At the r²SCAN+D3(BJ) level, a (0001)-cut slab of Te (tellurium) (about 8 Å thick, with Se for the outermost Te) shows a density of states within about 0.2 eV of the Fermi energy of 0.421 states/eV per atom.
At the mBJ level, Bi$_{\mathrm{Si}}$ (site 2 of 2) in ordered Si$_{0.75}$Ge$_{0.25}$O$_2$ (Cmmm) (1 in 6) shows a total spin moment per cell of 1 μ_B and a largest atomic spin magnetic moment of 0.213 μ_B.
According to r²SCAN+D3(BJ), a free-standing 2D crystal of Mo$_2$SSe$_2$Te (P2$_1$/m) (1 layer) has a cleaving energy of 0.39 J m⁻².
At the r²SCAN+D4 level, InGaSSe (R3m) shows a m$_e$* of 0.16 m0.
At the PBE level, the (1 1 0) surface of InSb (indium monoantimonide) (11.4 Å film) (remark: doubtful: it includes the strain energy of another functional's geometry) shows an E$_{surf}$ of 0.35 J m⁻².
At the SevenNet-0 (machine-learned potential) level, Bi$_{\mathrm{Hf}}$ in HfZrGeTiO$_8$ (I$\bar{4}$) (1 in 4) shows a substitution energy of 7.94 eV.
According to PBE, Na$_2$Sr$_6$BiSbO$_{12}$ (R$\bar{3}$) has a m$_e$* of 0.56 m0.
According to Stillinger-Weber (force field), Cd$_2$HgZn$_3$Se$_3$Te$_3$ (P31m) has an incompressibility of 56 GPa.
According to PBE+D3(BJ), Ta$_2$SiS$_2$ (R$\bar{3}$m) has a volume per atom of 18.2 A^3/atom.
According to PBE+D3(BJ), SbI$_4$ (Imma) has a lattice constant a of 8.442 Å, a unit cell dimension b of 8.522 Å and a unit-cell edge length c of 10.71 Å.
At the WC level, a (001)-cut slab of TiC (titanium(IV) carbide) (about 9 Å thick) shows a density of states within about 0.2 eV of the Fermi energy of 0.172 states/eV per atom.
At the PBE level, the (11-20) surface of SrGeMoO6 (P312) (5.2 Å film) shows an E$_{surf}$ of 0.42 J m⁻².
At the PW91 level, the (001) surface of NbIrSi (Pnma) (10.9 Å film) (remark: doubtful: it includes the strain energy of another functional's geometry) shows an E$_{surf}$ of 2.71 J m⁻².
According to PBEsol, the (100) surface of Bi2O2S (I4/mmm) (3.8 Å film) has a calculated E$_g$ of 1.63 eV.
At the PBE level, TaVNb$_2$O$_{10}$ (P1) shows a ΔE$_{mix}$ vs. Cm TaNbO$_5$ and Cm VNbO$_5$ of 18.89 meV per atom.
According to PBE, the (1 1 0) L21 LuCu$_2$In surface (7.0 Å film) has an E$_{surf}$ of 1.20 J m⁻².
When GaP (F-43m) is measured, the ionisation energy is 6.05 eV. At the HSE06@PBE level, the (11-20) surface of wurtzite GaP (P63mc) (9.6 Å film) shows a VBM depth below vacuum of 5.90 eV.
At the PBEsol level, the (110) surface of WP (I41md) (5.7 Å film) shows an electron work function of 4.73 eV.
At the r²SCAN level, the (110) surface of β-HgS (F-43m) (22.9 Å film) shows an average nearest-neighbor distance ⟨d$_{NN}$⟩ of 2.528 Å, a slab thickness between the outermost nuclei of 21.32 Å and a minimum interatomic distance of 2.496 Å.
According to PBE+D3(BJ), Re$_3$S$_4$Cl (P$\bar{1}$) has a lattice constant a of 6.336 Å, a unit cell dimension b of 6.388 Å, a unit-cell edge length c of 8.573 Å, a D$_{calc}$ of 7.492 g/cm3, an average nearest-neighbor distance ⟨d$_{NN}$⟩ of 2.378 Å and an average interlayer spacing of 7.928 Å.
According to PBE+D3, chalcopyrite GaP$_{0.5}$As$_{0.5}$ (I$\bar{4}$2d) (remark: doubtful: it includes the strain energy of another functional's geometry) has a formation energy from the elements of -0.38 eV/atom.
According to r²SCAN, a (100)-cut slab of YMnAl (about 10 Å thick (on the ordered crystal's own axes), with As for the outermost Al) has a magnetization M of 1.20 μB/atom.
According to SevenNet-l3i5 (machine-learned potential), Fe$_3$C$_2$ (I4/mmm) (remark: doubtful: it relaxed to a cell whose proportions differ from the given one's by over 8%) has a single-crystal elastic constant C44 of 3.59 GPa.
According to PBEsol, Mg3SeO6 (R-3) has an incompressibility of 139 GPa.